Ag2FeSnS4 (No. 42) | TM | net magnetization 0.00 μ_B/atom
Co3Si (No. 221) | OFR2 | net magnetization 0.25 μ_B/atom
Y2CrN (No. 12) | r2SCAN | net magnetization 0.77 μ_B/atom
FeMo2Mn (No. 216) | MS2 (remark: doubtful) | net magnetization 0.76 μ_B/atom
HfVSe4 (No. 10) | LDA | net magnetization 0.10 μ_B/atom
RuWO5 (I4mm) | r2SCAN | net magnetization 0.24 μ_B/atom
CoPt8 (No. 139), external pressure of 15 GPa | LDA (VWN) | net magnetization 0.41 μ_B/atom
MnAlPb (No. 62) | PBEsol | net magnetization 0.93 μ_B/atom